{"formula": "ordered MgSe0.75S0.25", "sg": "P-6m2", "xc": "HSE06", "calculated smallest valence-to-conduction band separation at the same k-point [eV]": 3.53, "calculated band gap including spin-orbit coupling [eV]": 3.31}
{"formula": "BaAl3Si", "sg": "P4/mmm", "xc": "r2SCAN", "volume per atom [Å³ per atom]": 23}
{"formula": "CaMgHf2N4", "sg": "P2/c", "case": "(121) surface", "xc": "r2SCAN", "surface energy per unit area [J m⁻²]": 1.1}
{"formula": "Ag5Al6O12", "sg": "P-62m", "xc": "r2SCAN", "volume per atom [Å³ per atom]": 11}
{"formula": "Sc3NbN4", "sg": "P63/mmc", "xc": "r2SCAN", "heat of formation [eV per atom]": -2.0}
{"formula": "Ba4Sr4Y4Al3SiO17N2F", "sg": "P1", "xc": "r2SCAN", "bulk modulus B_0 [GPa]": 113}
{"formula": "Na2Cd3(PO4)2F2", "sg": "P21/c", "case": "no spin", "xc": "r²SCAN+rVV10", "heat of formation [eV per atom]": -2.3}
{"formula": "Pt2InSe3", "sg": "P-3m1", "xc": "r2SCAN", "net magnetic moment μ [μB per atom]": 0.0}
{"formula": "Sb2SeS2", "sg": "Pnma", "xc": "r²SCAN+rVV10", "heat of formation [eV per atom]": -0.2}
{"formula": "In2AlAs3", "sg": "Cc", "xc": "DD-RSH-CAM with spin-orbit coupling", "calculated band-gap energy [eV]": 1.3}
{"formula": "LuSc22MoSe24S24", "sg": "P1", "xc": "r2SCAN", "density [g/cm3]": 4.20, "energy above the lowest-energy combination of other phases [meV per atom]": 90, "cohesive energy of the solid [eV per atom]": 4.84}
{"formula": "Na2Sn(OH)6", "sg": "R-3", "xc": "r2SCAN", "shear modulus of elasticity [GPa]": 21, "elastic modulus [GPa]": 52}
{"formula": "Dy2CrO6", "sg": "C2/c", "xc": "r2SCAN", "heat of formation [eV per atom]": -3.0}
{"formula": "Sc4Ru2ZnGa (112)", "sg": "P4/mmm", "xc": "r2SCAN", "remark": "on (112), C next to Sc, H to Ru and Sc", "ΔE‡_diss from CH4(g) (r²SCAN) [eV]": 0.43, "kinetic barrier to dissociation of surface-bound CH4 with the r2SCAN meta-GGA [eV]": 0.57, "E_TS for CH4 dissociation in r2SCAN [eV]": 0.43}
{"formula": "La5Tl3", "sg": "P4/ncc", "xc": "r2SCAN", "density [g/cm3]": 8.15, "energy above the lowest-energy combination of other phases [meV per atom]": 10, "cohesive energy of the solid [eV per atom]": 3.71, "Fermi-level density of states [per eV per atom]": 0.71}
{"formula": "SrLa2Y5NiBi6S2", "sg": "R3m", "xc": "r²SCAN+rVV10", "energy above the lowest-energy combination of other phases [meV per atom]": 43, "Fermi-level density of states [per eV per atom]": 0.19}